First-principles data

Ga$_3$Al$_2$P$_3$As$_2$(100) slab (space group #44), 7.8 Å film / SevenNet-l3i5 (machine-learned potential) / surface energy σ: 0.71 J m-2
MgZnSiGeO$_6$ (space group #146) / DFT-r2SCAN (remark: doubtful: it includes the strain energy of another functional's geometry) / formation energy referenced to the R3 phases of MgZnGe$_2$O$_6$ and MgZnSi$_2$O$_6$: 6.209 meV atom⁻¹
lithium orthothioborate (space group #62), neutral lithium vacancy (V$_{Li}$) (site 2 of 2), 28-atom cell, from the pure elements / PBEsol+D3(BJ) (remark: doubtful: it includes the strain energy of another functional's geometry) / defect formation energy: 3.67 eV
ZnPb2SnO5 (space group P3m1), Cl substituting for O (site 2 of 5), 1 in 20 / rev-vdW-DF2 / theoretical energy of the lowest unoccupied state relative to the highest occupied state: 0.000 eV
GaAl$_2$BN$_4$ (space group #6), neutral gallium vacancy (V$_{Ga}$), 32-atom cell / r²SCAN+rVV10 / net spin magnetization integrated over the cell: 2.999 μ_B / maximum site-projected spin moment: 0.564 μ_B
Cd3Zn5S8 (space group Pm) / Stillinger-Weber (force field) / cell volume per atom: 21.6 Å3/atom
1T-PtSSe, 2D form, 4 layers / PBE+D3(BJ) (remark: doubtful) / density of states within about 0.2 eV of the Fermi energy: 0.165 states/eV per atom
barium titanium sulfide (space group #6), neutral barium self-interstitial (Ba$_{i}$), 30-atom cell, from the pure elements / DFT-PBE (remark: doubtful) / defect formation energy: -0.12 eV
ScAgS$_2$(11$\bar{2}$0) slab (space group #160), 3.7 Å film / DFT-HSE06 / CBM depth below vacuum: 3.38 eV
HfZrO4 (space group Pmmn), (010) surface, 5.4 Å film / HSE06@PBE / ionization potential (IP): 5.83 eV
Co3Al2GeO8 (space group Imm2) / DFT-PBEsol / cell parameter a: 5.565 Å / b-axis length: 5.801 Å / c lattice constant: 8.305 Å
NbW$_2$MoSe$_8$ (space group #25), neutral selenium vacancy (V$_{Se}$) (site 1 of 4), 24-atom cell, from the pure elements / rSCAN (remark: doubtful: it includes the strain energy of another functional's geometry) / defect formation energy: 3.23 eV